First-principles data

Ga3Cr4Ti2C3 (C2/c, No. 15) | r2SCAN | atomic volume: 12.0 Å³ per atom